DFT results

## monoclinic MnIrBr6 (manganese iridium bromide) (space group C2/m), (100) face
r2SCAN results
surface formation energy: 0.0 J m-2